GGA-PBEsol predicts that monoclinic Cd<sub>2</sub>Si<sub>2</sub>PSbAs<sub>2</sub> in C2, #5 (uniaxial strain ∥ [010]: +2%, transverse dimensions constant) has a calculated band gap of 0.4 eV.